DFT results

r²SCAN predicts that Sc6GaAl (space group Amm2) has a V/N of 21.4 Å³ per atom. BEEF-vdW gives a substitutional silver impurity at the zinc site (next to 4 S) in Zn₆S₅Se (space group C222, #21) (1/12 substitution) (remark: doubtful) a total spin magnetic moment of the cell of 0.191 Bohr magnetons and a largest local spin magnetic moment μ_spin of 0.035 Bohr magnetons.